DFT results

According to r2SCAN+rVV10, a short-circuited Pt(111)/wurtzite AlN(0001)/Pt(111) capacitor (16 cation planes thick, fcc Pt strained to fit the film, abrupt single-domain model, at the interface that the polarization points toward) (remark: not checked against measurements; an electrode reconstructed) has a number of contacts per unit area between film Al and electrode Pt atoms of 24.0 per nm², a min. contact length (film Al to electrode Pt) of 2.49 Å and an average Al(film)–Pt(electrode) contact distance of 2.73 Å.

According to r2SCAN+rVV10, a short-circuited Pt(111)/wurtzite Al₀.₆₇Sc₀.₃₃N(0001)/Pt(111) capacitor (8 cation planes thick, ordered alloy with zigzag chains of the rarer cation, fcc Pt strained to fit the film, abrupt single-domain model, with Mg in place of all the outermost cations at its top interface, polarized away from the top interface, at the interface that the polarization points toward) (remark: not checked against measurements) has a number of contacts per unit area between film Al and electrode Pt atoms of 10.9 per nm², a min. contact length (film Al to electrode Pt) of 2.51 Å, an average Al(film)–Pt(electrode) contact distance of 2.70 Å, a number of contacts per unit area between film Sc and electrode Pt atoms of 14.5 per nm², a min. contact length (film Sc to electrode Pt) of 2.67 Å and an average Sc(film)–Pt(electrode) contact distance of 3.14 Å.